When Ti(NH)F₃(ads) → TiNF₃(ads) + H(ads) on TiN(100) with mixed N/Ti termination is calculated with r2SCAN+rVV10//rev-vdW-DF2 (remark: this method puts whole depositions too far uphill), the reaction energy for separately adsorbed reactants and products is 0.77 eV.

When the Σ5 (210) symmetric tilt grain boundary about the [001] axis in L12 Al₃Sc, with Mn substituting for Sc (number of solute atoms per unit GB area = 2.68 nm⁻²) is calculated with r2SCAN + Landauer transport (remark: this method missed its lab check on pure metals' clean boundaries; what a magnetic solute adds depends strongly on the functional; may not be converged), the specific resistance, ↑ spin channel only is 4.49 fΩ m² and the specific resistance of the spin-down channel is 3.41 fΩ m².

We ran PBEsol on r2SCAN+rVV10 geometries on a free-standing (011) slab of monoclinic (P21/c) HfO₂ with 8 cation layers (each face with 3 extra O in peroxide form per 37 Å² surface cell) (remark: not checked against measurements) and found that its γ_surf (mean of both faces, relative to the crystal and free O2 at 0 K) is 2.2 J/m^2, its relative energy ΔE taking the bulk m-phase (P21/c) and isolated O₂ at 0 K as zero is 644.4 meV per cation, its ΔE per O added as peroxide (from bare film + O₂, ΔE < 0 favourable) is 0.451 eV and its absolute difference in E_vac between the top and bottom surfaces is 1.21 eV.

When the reaction Ta(N(CH3)2)2(NH2)* → Ta(HN(CH3)2)(N(CH3)2)(NH)* on N-terminated ε-TaN(10-11) is calculated with harmonic transition-state theory on optB88-vdW//rev-vdW-DF2 (remark: the same calculation in rev-vdW-DF2 missed its lab check on barriers), the log10 of the forward rate constant in s⁻¹ at 200 °C is 1.6, the log10 of the forward rate constant in s⁻¹ at 300 °C is 3.6, the log10 of the forward rate constant in s⁻¹ at 400 °C is 4.9 and the log10 kr (s⁻¹) for the reverse reaction at 300 °C is 2.8.

We ran GGA-PBEsol on charge-compensated Ca-doped tetragonal Hf₀.₅Zr₀.₅O₂ (P42/nmc) with Ca on 3.12% of cation sites and vacancies on 1.56% of O sites (in-plane lattice fixed to the polar phase's (111) plane at 0% biaxial strain, most stable orientation of this phase, one Zr₁₆Hf₁₅CaO₆₃ special quasirandom structure) (remark: the same calculation in r2SCAN+rVV10 missed its lab check) and found that its total energy difference with respect to the Pca2_1 ferroelectric film is 34.8 meV per formula unit.

When the etch step HBr(g) → Br (on 1 Mo) + H (on 2 Mo) (HBr splitting its H-Br bond, starting over Mo and S) on monolayer MoS2, with one top S in 16 missing (1.40 nm² surface cell) is calculated with transition-state theory on RPBE//r2SCAN+rVV10 (remark: not checked against measurements), the log10 of the rate of passing over the activation barrier in s⁻¹ per available site, gas reactant at 1 Torr, 25 °C is -11.9, the log10 of the rate of passing over the activation barrier in s⁻¹ per available site, gas reactant at 1 Torr, 250 °C is -5.4 and the log10 of the rate of passing over the activation barrier in s⁻¹ per available site, gas reactant at 1 Torr, 600 °C is -1.7.

We ran PBE0-D3(BJ)//ωB97X-D3(BJ) on the reaction VI₄(g) → VI₃(g) + I(g) (remark: not checked against measurements) and found that its bond dissociation energy (BDE) at 0 K is 1.79 eV.

We ran LAK on r2SCAN geometries on β-phase Ga₂O₃ (C2/m) doped on O sites to H/(H + O) = 1.67 at.% (9.5×10²⁰ H atoms/cm³) (r2SCAN cell dimensions of the dopant-free crystal, periodic neutral dopants, site 3-fold coordinated by Ga (1 of these tetrahedral), local point group m, spin-orbit effects excluded) (remark: not checked against measurements; another form is close in energy, and other methods may prefer it) and found that its Fermi energy above the conduction band edge for jellium doping of the pure host to the same electron density is 1.026 eV.